Computed values

RPBE gives isolated Ru(ads) on biaxially strained Pt(111) (ε = −1.5%, compressive) (remark: not checked against measurements) an activation energy for adatom hopping along the easiest direction of 0.200 eV.
PBEsol on HSE06 geometries gives Cl on O's site next to Mg on Al's site in alpha-Al2O3 in R-3c (charge +1, spin 1/2, about C1 symmetry, nucleus: Cl with 3 Al at 2.13 to 2.26 Å and 1 Mg at 2.32 Å, part of the defect, 2.75 Å from the atom with the most spin) (remark: this charge is never the stable one; the isotropic part lacks core polarization; in a test radical the isotropic part was over 25% off the all-electron value) an a_iso(³⁵Cl) of -0.46 MHz and an anisotropic ³⁵Cl hyperfine parameter b (A∥ = a + 2b) of 2.21 MHz.
RPBE ΔSCF on r2SCAN+rVV10 geometries predicts that a Sn atom (bonded to 4 W of the surface) of reacted SnCl4 (split into Sn (on W) and 4 × Cl (on W)) on bare W(110) (coverage 0.88 per nm²) (remark: its lab check passed, but had no case like this; its calibration, in a metal, may not carry over; other products may be lower) has an E_B(Sn 3d5/2) (E_F = 0, calibrated to one experimental line) of 484.10 eV.
DD-r2SCAN gives a Nb–Si defect pair (NbHf–SiHf) in monoclinic HfO2 in P21/c (spin state with total moment 1 μB for defect charge 0 and 2 μB for defect charge -1, metastable form of the defect at charge -1) (remark: such barriers missed their lab check, and real ones can be far lower) a Marcus barrier for electron capture in charge state 0 of 0.02 eV.
r2SCAN-D4/SMD//B3LYP-D4 gives Si-O scission by HF2⁻(aq) in SiF3-OHf(OH)3 (Hf silicate cluster) (3 added explicit waters, c(etchant) = 1 mol/L, along the associative path) (remark: this method missed its lab check; includes the metal's uptake of water; the metal may hold too few waters; forms with a further bridge, which can be much lower, were left out) a free energy of adduct intermediate IM3 with respect to the isolated reactants at 25 °C of -93.4 kJ/mol, a Gibbs free energy of the fourth transition state (Si-O bond cleavage) relative to the separated reactants at 25 °C of -40.2 kJ/mol and a Gibbs free energy of the product complex relative to the separated reactants at 25 °C of -85.9 kJ/mol.
r2SCAN + T-matrix predicts that S on the O site (SO) in wurtzite ZnO (electrically neutral) (remark: not checked against measurements) has a lowest resonance frequency of phonon scattering from scattering phase shifts, sharp and broad resonances alike of 2.7 THz.
DFT-r2SCAN predicts that an O atom (bonded to 3 Ga and 1 Zn; 3.22 Å from the defect) at an O vacancy (charge +2; the missing O was bonded to 1 In, 2 Ga and 1 Zn; nearest metals Ga at 1.9 Å, Zn at 2.2 Å, In at 2.3 Å, Ga at 2.4 Å and Ga at 3.5 Å) in amorphous In-Ga-Zn-O (In:Ga:Zn = 1:4:1) (remark: not checked against measurements; a learned potential made the glass; includes a lasting rearrangement of the glass; without the cell's charged background, about 0.2 eV higher per unit of positive charge; with the core hole its sign may differ) has an initial-state O 1s binding energy relative to the average for oxygen in the defect-free film of 0.04 eV and an initial-state chemical shift of the O 1s XPS binding energy from the same atom's defect-free value of 0.19 eV.
DFT-r2SCAN gives Zn on Al's site near the interface of amorphous Al2O3 on amorphous In3GaZn2O8 (1.2 Å into the amorphous Al2O3 from interface 2, at a site bonded to 4 O) (remark: one site in one model; shallow levels aren't counted) an equilibrium charge state over the entire bandgap of amorphous In3GaZn2O8 of -1 e.